Simulation summary

- C6Cl4S4 [P2_1/c, No. 14]: HSE06+D3(BJ) softest optical mode frequency at q = 0 (negative if unstable) 22.66 1/cm
- MnAg2 [C2/m]: SevenNet-0 (machine-learned potential) softest optical mode frequency at q = 0 (negative if unstable) 63.13 1/cm